* monoclinic HfO$_2$, S–Sn complex (S$_{\mathrm{O}}$–Sn$_{\mathrm{Hf}}$), -2 charge state, on the oxygen site with 3 hafnium neighbors between 2.04 and 2.14 Å: r²SCAN (remark: such values missed their lab check, which had only other elements; the frozen core may make Hf's shifts 10 to 20% too large) Hf 4f XPS binding energy shift from the pristine host (initial-state approximation, one atom 2.7 Å away from the defect center) -0.48 eV, Hf 4f XPS binding energy shift from the pristine host (initial-state approximation, one atom 2.8 Å away from the defect center) -0.51 eV, Hf 4f XPS binding energy shift from the pristine host (initial-state approximation, one atom 4.1 Å away from the defect center) -0.32 eV
* OH-bearing amorphous Al$_2$O$_3$ in reconstructed form, with HF added at 3.6 per nm², recoil ejection of AlF from the surface, AlF (bridging ligands included) given a 24.94 eV kick normal to and out of the surface, 5 Al-O and 1 F-Al bonds to the surface, Al lying 3.63 Å below the top atom, 1.11 nm² lateral cell, 0 K, one MD run, desorbing fragment = kicked atoms with retained ligands, minus any fragments that broke loose: r2SCAN molecular dynamics (remark: a learned potential made the glass) m$_{sph}$ of the departing fragment at t = 52.89 fs 0.00 μB, m$_{sph}$ of the departing fragment at t = 68.97 fs 0.09 μB, m$_{sph}$ of the departing fragment at t = 90.73 fs 0.23 μB, m$_{sph}$ of the departing fragment at t = 127.37 fs 0.25 μB